We ran DFT-PBEsol on MgHfRh4Zn2 [P4/mmm] and found that its N(E) within ~0.4 eV of E_F is 0.412 states/eV per atom.
We ran OFR2 on lanthanum at the calcium position (next to 4 Ca and 12 Pd) in ordered Ba0.25Ca0.75Pd2 [P3m1] (1 in 9) and found that its N(E) within ~0.4 eV of E_F is 0.404 states/eV per atom.
We ran DFT-HSE06 on tin at the indium position in LaCuIn [P31m] (1 in 9) and found that its N(E) within ~0.4 eV of E_F is 0.507 states/eV per atom.
When ordered Ba0.5Sr0.5 [P63/mmc] is calculated with HSEsol, the N(E) within ~0.4 eV of E_F is 1.198 states/eV per atom.
We ran SCAN on IrCoNi2Al4 [I4mm] and found that its N(E) within ~0.4 eV of E_F is 0.473 states/eV per atom.
When zirconium at the titanium position (6-fold site) in Ti2Co [Fd-3m] (1 in 16) is calculated with DFT-r2SCAN, the N(E) within ~0.4 eV of E_F is 0.981 states/eV per atom.
When a neutral Ga vacancy in Hf2Cu3Ga [Fmmm] (36-atom cell) is calculated with N12, the N(E) within ~0.4 eV of E_F is 0.735 states/eV per atom.
When a neutral Si interstitial in ZrTiCu2Si4 [P4mm] (32-atom cell) is calculated with DFT-PBEsol, the N(E) within ~0.4 eV of E_F is 0.241 states/eV per atom.
When a neutral tin-on-tellurium antisite defect (site 1 of 2) in La6Sn2Te3S [P-1] (36-atom cell) is calculated with DFT-HSE06, the N(E) within ~0.4 eV of E_F is 0.269 states/eV per atom.
We ran DFT-HSE06 on chlorine at the carbon position (next to 4 Hf, 1 Nb and 1 Ta) in Hf2TaNbC4 [I4/mmm] (1 in 16) and found that its N(E) within ~0.4 eV of E_F is 0.228 states/eV per atom.
When a neutral silicon vacancy in HfTa2Si2 [P4/mbm] (40-atom cell) is calculated with DFT-r2SCAN, the N(E) within ~0.4 eV of E_F is 0.298 states/eV per atom.
When S substituting for Se in Y6Te3Se2 [C2/m] (1 in 6) is calculated with r²SCAN+SOC, the N(E) within ~0.4 eV of E_F is 0.568 states/eV per atom.
We ran DFT-HSE06 on Cu2GeSeTe2 [Cm] and found that its N(E) within ~0.4 eV of E_F is 0.171 states/eV per atom.
When TiW2 [I4/mmm] is calculated with DFT-HSE06, the N(E) within ~0.4 eV of E_F is 0.823 states/eV per atom.
We ran DFT-HSE06 on indium at the titanium position in B2 TiRu [Pm-3m] (1 in 16) and found that its N(E) within ~0.4 eV of E_F is 0.134 states/eV per atom.
We ran DFT-r2SCAN on antimony at the vanadium position (12-fold site) in V5Se4 [I4/m] (1 in 15) and found that its N(E) within ~0.4 eV of E_F is 0.655 states/eV per atom.
We ran SCAN+rVV10 on a silver substitutional in gold (Au) [Fm-3m] (6.25% Ag) and found that its N(E) within ~0.4 eV of E_F is 0.273 states/eV per atom.
When a neutral nitrogen vacancy (site 1 of 4) in Ga2AlN2As [Pm] (24-atom cell) is calculated with DFT (LDA), the N(E) within ~0.4 eV of E_F is 0.173 states/eV per atom.
We ran DFT (LDA) on Au5Sn [R32] and found that its N(E) within ~0.4 eV of E_F is 0.285 states/eV per atom.
We ran DFT-r2SCAN on MnAu2Ga [Fm-3m] and found that its N(E) within ~0.4 eV of E_F is 0.347 states/eV per atom, its spin polarization near E_F is -21.18 % and its maximum local spin moment is 4.259 Bohr magnetons.
We ran DFT-PBEsol on Hf3Zr3AuSb2 [P31m] and found that its N(E) within ~0.4 eV of E_F is 0.627 states/eV per atom.
We ran DFT (LDA) on a neutral zinc vacancy in Sc4Rh2CuZn [R-3m] (32-atom cell) and found that its N(E) within ~0.4 eV of E_F is 0.703 states/eV per atom.
We ran WC on a neutral calcium-on-lanthanum antisite defect (site 1 of 4) in CaLa9Y2 [P4/mmm] (24-atom cell) and found that its N(E) within ~0.4 eV of E_F is 1.503 states/eV per atom.
When a neutral copper vacancy (10-fold site) in La2Cu6P3 [P31m] (33-atom cell) is calculated with DFT-HSE06, the N(E) within ~0.4 eV of E_F is 0.308 states/eV per atom.
We ran DFT-HSE06 on SrAg6Zn6 [C2/m] and found that its N(E) within ~0.4 eV of E_F is 0.284 states/eV per atom.
When ZrMo2SiC4 [P3m1] is calculated with MS-B86bl, the N(E) within ~0.4 eV of E_F is 0.361 states/eV per atom.
We ran r²SCAN+SOC on scandium at the yttrium position in CrB-type yttrium monosilicide [Cmcm] (1 in 16) and found that its N(E) within ~0.4 eV of E_F is 0.492 states/eV per atom.
We ran r²SCAN+SOC on silver at the tantalum position in A15 Ta3Sn (1 in 24) and found that its N(E) within ~0.4 eV of E_F is 0.768 states/eV per atom.
We ran DFT-r2SCAN on Y2Pd4Ga3Ge [P-4m2] and found that its N(E) within ~0.4 eV of E_F is 0.461 states/eV per atom.
When Y4AlS3 [Cmmm] is calculated with OFR2, the N(E) within ~0.4 eV of E_F is 0.366 states/eV per atom.
When ruthenium at the iron position (next to 8 Fe) in D03 triiron aluminide (1 in 24) is calculated with DFT-r2SCAN, the N(E) within ~0.4 eV of E_F is 0.764 states/eV per atom, the spin polarization near E_F is -55.26 %, the total spin moment per cell is 58.98 Bohr magnetons and the maximum local spin moment is 2.705 Bohr magnetons.
When Hf6RuAl2 [P-62m] is calculated with TPSS, the N(E) within ~0.4 eV of E_F is 0.955 states/eV per atom.